{"compound": "orthorhombic Zr2PtZn", "space_group": "Amm2, No. 38", "method": "r²SCAN", "elastic constant (C11) [GPa]": 221, "elastic constant (C12) [GPa]": 129, "elastic constant (C13) [GPa]": 101, "elastic constant (C22) [GPa]": 163, "elastic constant (C23) [GPa]": 101, "elastic constant (C33) [GPa]": 246}
{"compound": "Rb2Ti6O13", "space_group": "C2/m", "method": "r²SCAN", "elastic constant (C11) [GPa]": 157, "elastic constant (C12) [GPa]": 100, "elastic constant (C13) [GPa]": 82.8, "elastic constant (C22) [GPa]": 269, "elastic constant (C23) [GPa]": 86.5, "elastic constant (C33) [GPa]": 255}